{"formula": "Bi4Po3S3", "sg": "R3m", "xc": "r²SCAN+rVV10 shifted to the HSE06 gap", "computed absorption threshold measured from the band-gap energy [eV]": 0.08, "direct absorption onset at α = 10 μm⁻¹ [eV]": 1.32, "α_dir(589 nm) [per μm]": 58, "theoretical maximum power conversion efficiency of a 0.5 μm thick solar cell from direct absorption [%]": 12.1}
{"formula": "tetragonal KPdCl2F", "sg": "P4/mmm", "xc": "r²SCAN shifted to the HSE06 gap", "computed absorption threshold measured from the band-gap energy [eV]": 0.46, "direct absorption onset at α = 10 μm⁻¹ [eV]": 2.46, "α_dir(589 nm) [per μm]": 0.00, "theoretical maximum power conversion efficiency of a 0.5 μm thick solar cell from direct absorption [%]": 11.0}
{"formula": "monoclinic Li3Y2TiS6", "sg": "C2/m", "xc": "r²SCAN shifted to the HSE06 gap", "computed absorption threshold measured from the band-gap energy [eV]": 0.27, "direct absorption onset at α = 10 μm⁻¹ [eV]": 4.03, "α_dir(589 nm) [per μm]": 0.22, "theoretical maximum power conversion efficiency of a 0.5 μm thick solar cell from direct absorption [%]": 9.5}
{"formula": "orthorhombic La3GaTe6", "sg": "Cmc2_1", "xc": "r²SCAN+rVV10 shifted to the HSE06 gap", "computed absorption threshold measured from the band-gap energy [eV]": 0.20, "direct absorption onset at α = 10 μm⁻¹ [eV]": 2.45, "α_dir(589 nm) [per μm]": 5.2, "theoretical maximum power conversion efficiency of a 0.5 μm thick solar cell from direct absorption [%]": 23.5}
{"formula": "triclinic MgAl2B28", "sg": "P1", "xc": "r²SCAN shifted to the HSE06 gap", "computed absorption threshold measured from the band-gap energy [eV]": 0.48, "direct absorption onset at α = 10 μm⁻¹ [eV]": 3.24, "α_dir(589 nm) [per μm]": 3.3, "theoretical maximum power conversion efficiency of a 0.5 μm thick solar cell from direct absorption [%]": 20.6}
{"formula": "triclinic Ca2FeTeO6", "sg": "P-1", "xc": "r²SCAN+U shifted to the HSE06 gap", "computed absorption threshold measured from the band-gap energy [eV]": 0.99, "direct absorption onset at α = 10 μm⁻¹ [eV]": 4.59, "α_dir(589 nm) [per μm]": 0.00, "theoretical maximum power conversion efficiency of a 0.5 μm thick solar cell from direct absorption [%]": 4.2}
{"formula": "monoclinic CsCrSnSe4", "sg": "Pm", "xc": "r²SCAN+rVV10 shifted to the HSE06 gap", "computed absorption threshold measured from the band-gap energy [eV]": 0.46, "direct absorption onset at α = 10 μm⁻¹ [eV]": 2.37, "α_dir(589 nm) [per μm]": 4.5, "theoretical maximum power conversion efficiency of a 0.5 μm thick solar cell from direct absorption [%]": 19.8}
{"formula": "triclinic TlSn2VBr8", "sg": "P-1", "xc": "r²SCAN+U+rVV10 shifted to the HSE06 gap", "computed absorption threshold measured from the band-gap energy [eV]": 0.17, "direct absorption onset at α = 10 μm⁻¹ [eV]": 4.01, "α_dir(589 nm) [per μm]": 0.31, "theoretical maximum power conversion efficiency of a 0.5 μm thick solar cell from direct absorption [%]": 16.5}
{"formula": "orthorhombic PdCr2O6", "sg": "Pnnm", "xc": "r²SCAN+U shifted to the HSE06 gap", "computed absorption threshold measured from the band-gap energy [eV]": 0.02, "direct absorption onset at α = 10 μm⁻¹ [eV]": 2.21, "α_dir(589 nm) [per μm]": 0.00, "theoretical maximum power conversion efficiency of a 0.5 μm thick solar cell from direct absorption [%]": 19.4}
{"formula": "BaPuO2N", "sg": "P4/mmm", "xc": "r²SCAN shifted to the HSE06 gap", "computed absorption threshold measured from the band-gap energy [eV]": 0.81, "direct absorption onset at α = 10 μm⁻¹ [eV]": 3.33, "α_dir(589 nm) [per μm]": 0.00, "theoretical maximum power conversion efficiency of a 0.5 μm thick solar cell from direct absorption [%]": 4.0}
{"formula": "rhombohedral Mg2TeI2", "sg": "R-3m", "xc": "r²SCAN+rVV10 shifted to the HSE06 gap", "computed absorption threshold measured from the band-gap energy [eV]": 0.84, "direct absorption onset at α = 10 μm⁻¹ [eV]": 3.80, "α_dir(589 nm) [per μm]": 0.00, "theoretical maximum power conversion efficiency of a 0.5 μm thick solar cell from direct absorption [%]": 2.1}
{"formula": "SrMn3(BO3)4", "sg": "C2", "xc": "r²SCAN+U shifted to the HSE06 gap", "computed absorption threshold measured from the band-gap energy [eV]": 0.38, "direct absorption onset at α = 10 μm⁻¹ [eV]": 1.33, "theoretical maximum power conversion efficiency of a 0.5 μm thick solar cell from direct absorption [%]": 20.4}